DFT results

4H-carborundum, O_C-S_C associate, 4H polytype, charge 0, on the C site with 4 Si at 1.89 Å and the C site with 4 Si at 1.88 to 1.90 Å, atom: S with 4 Si at 2.12 to 2.58 Å and 1 O at 2.44 Å, part of the defect; DFT (r2SCAN); ground-state partial charge on sulfur from Bader analysis: -1.52 e